Simulation summary

- rock-salt MnO (Fm-3m): PBE+U highest zone-centre mode frequency (LO/TO splitting included) 500 cm-1, LO(Γ) frequency 500 cm-1 [observed: zone-centre LO phonon 550 cm⁻¹ (rocksalt, 298 K, IR reflectance)]
- NiO (Fm-3m, No. 225): r2SCAN+rVV10 (remark: with HSE06's ε∞) highest zone-centre mode frequency (LO/TO splitting included) 605 cm-1, LO(Γ) frequency 605 cm-1 [observed: zone-centre LO phonon 560 cm⁻¹ (298 K, black NiO, infrared)]
- chalcopyrite InCuS$_2$: r2SCAN+rVV10 highest zone-centre mode frequency (LO/TO splitting included) 344 cm-1
- W$_3$Al$_2$O$_{12}$ (Pbcn, No. 60): r2SCAN, harmonic highest zone-centre mode frequency (LO/TO splitting included) 1059 cm-1
- wulfenite (PbMoO4) (I41/a): RPBE highest zone-centre mode frequency (LO/TO splitting included) 852 cm-1
- rock-salt EuSe (Fm-3m): HSEsol highest zone-centre mode frequency (LO/TO splitting included) 178 cm-1, LO(Γ) frequency 178 cm-1 [observed: zone-centre LO phonon 182 cm⁻¹ (cubic, 300 K, IR measurement)]
- zircon-type ScPO$_4$ (I4$_1$/amd, No. 141): PBEsol, harmonic, on the crystal relaxed again in that highest zone-centre mode frequency (LO/TO splitting included) 1177 cm-1
- Td-WTe$_2$: revPBE+D3 (remark: the same as without the splitting, since it is a metal in revPBE+D3) highest zone-centre mode frequency (LO/TO splitting included) 238 cm-1
- c-BN: r2SCAN+D3 highest zone-centre mode frequency (LO/TO splitting included) 1310 cm-1, LO(Γ) frequency 1310 cm-1 [observed: zone-centre LO phonon 1305 cm⁻¹ (cubic, polycrystal, Raman scattering)]
- layered LiCoO2 (R-3m): HSE highest zone-centre mode frequency (LO/TO splitting included) 738 cm-1
- pyrochlore Ti$_2$Y$_2$O$_7$ (Fd-3m, No. 227): PBE0 highest zone-centre mode frequency (LO/TO splitting included) 803 cm-1
- Ti$_3$GeC$_2$ (P6$_3$/mmc, No. 194): revTPSS (remark: the same as without the splitting, since it is a metal in revTPSS) highest zone-centre mode frequency (LO/TO splitting included) 676 cm-1
- cubic FeNaCs$_2$Cl$_6$: r2SCAN+U+rVV10, harmonic (remark: with Born charges and ε∞ in PBEsol+U) highest zone-centre mode frequency (LO/TO splitting included) 305 cm-1
- olivine-type NiLiPO$_4$: r2SCAN+D4 (remark: with HSE06's ε∞) highest zone-centre mode frequency (LO/TO splitting included) 1184 cm-1
- wittichenite Cu$_3$BiS$_3$: revPBE highest zone-centre mode frequency (LO/TO splitting included) 314 cm-1
- V$_4$KO$_{10}$ (Cmcm, No. 63): PBE+D3 (remark: the same as without the splitting, since it is a metal in PBE+D3) highest zone-centre mode frequency (LO/TO splitting included) 1047 cm-1